Calculated properties

1. MnAl(AsO4)2 (P21212): HSE calculated band gap 3.41 eV
2. CaMn4Al6Si2 (Immm): r²SCAN shear modulus 72 GPa, Young's modulus 168 GPa
3. ZnScNb2N5 (P2/m): r²SCAN calculated band gap 1.50 eV
4. Ba₄Sc₂Cr₅HfGe₂VO₈ (P4/mmm): r²SCAN (remark: the magnetic order is undecided) net magnetic moment 0.28 μB/atom
5. HfO(CO₃) (P2₁/c): r²SCAN+rVV10 volume 12.0 Å³/atom
6. Mn3MoO6 (R3), (10-14) surface: r²SCAN+U surface energy 0.86 J/m2
7. Al₃C₂ (P-1), spin polarisation off: r²SCAN density 2.88 g/cm³, cohesive energy 5.38 eV/atom, states at Fermi level 0.065 per eV per atom
8. Zn₂SnSb₂ (Cmcm), (130) slab: r²SCAN+rVV10 surface energy 0.55 J/m2
9. Cr₂RuSb₆ (I4/mcm): r²SCAN+rVV10 formation energy 0.04 eV/atom
10. LiGaSi₂ (Imm2): r²SCAN formation energy -0.13 eV/atom
11. La₃SbTe₃ (R3c): r²SCAN+rVV10 formation energy -1.80 eV/atom
12. Ti2Si (I4/mcm), (001) surface: r²SCAN work function 4.42 eV